{"formula": "CoNi3Ga4Ge4", "sg": "I-42m", "case": "-3.6% uniaxial strain along [110]", "xc": "r²SCAN+rVV10", "computed VBM–CBM gap [eV]": 0.00}
{"formula": "Zr₆In₃CAs₂", "sg": "No. 8", "xc": "r2SCAN meta-GGA", "E_f [eV/atom]": -0.76}